DFT results

PtPd6CuS8 in P-4, no. 81 by r²SCAN → shear modulus 36 GPa, elastic modulus (E) 99 GPa
K8Zn11GeS16 in C2 by HSE → calculated Eg (with SOC) 2.93 eV
Al3Be12Mg11Si23P47 in P1, no. 1 by LAK → mean atomic volume 19.0 A^3/atom
Ti5Cu2O11 in P-1, no. 2 by r2SCAN+U → compression modulus 96 GPa
RhY6Se5 in C2/m, no. 12, (010)-oriented surface by r²SCAN → γ_surf 0.84 J/m²
Al3Sr in Cmcm, no. 63 by r²SCAN → density 2.91 g/cc, energy relative to the most stable decomposition products 9 meV per atom, cohesion energy 3.41 eV/atom, DOS at the Fermi level 0.36 per eV per atom
Na15AgC8N16 in Cm, no. 8 by r²SCAN → STH binding energy 0.89 eV, depth of the in-gap state of the self-trapped hole 1.91 eV
SnNiF8 in P-1, no. 2 by r2SCAN+rVV10 → heat of formation -2.11 eV/atom
GaRhTi6 in P4/mmm, no. 123 by r²SCAN → shear modulus 52 GPa, elastic modulus (E) 137 GPa
Ca3TeO6 in R3, no. 146 by HSE → calculated minimum direct band gap 5.56 eV
Ag2Pt2OsRe in P2/m, no. 10 by r²SCAN → mean atomic volume 15.4 A^3/atom
Ba2ZnSe3 in Pnma by r2SCAN+rVV10 → density 5.42 g/cc, energy relative to the most stable decomposition products -17 meV per atom, cohesion energy 4.26 eV/atom
Cd6ZnS7HCl in Cm, no. 8 by r2SCAN+rVV10 → total magnetic moment per atom 0.00 μ_B/atom
palmierite-type Nb2Ba3O8 by r²SCAN → compression modulus 74 GPa
Ti2Tl2O5 in C2/m, no. 12, (001)-oriented surface by r²SCAN → γ_surf 0.15 J/m²
Al2CuNaTe4 in I-4, no. 82 by r2SCAN+rVV10 → mean atomic volume 30.1 A^3/atom